Simulation summary

Compound  Space group  Functional  Remark  Result
SnSi7C4Ge4  #156  revTPSS  -  density of states within about 0.4 eV of the Fermi level 0.145 states/eV per atom
GeSn2N4  #11  r2SCAN+D3(BJ)  doubtful  hole mass (harmonic mean over directions) 4.875 m_e
SiSn  #186  r²SCAN  -  volume 27.2 Å³/atom
MnRuO3  #161  PBE  -  lattice constant a 5.007 Å; lattice constant c 14.28 Å; density 6.553 g/cm³; mean distance to the nearest neighbour 1.962 Å; shortest distance from O to its first shell of neighbours 1.942 Å; longest distance from O to its first shell of neighbours 2.112 Å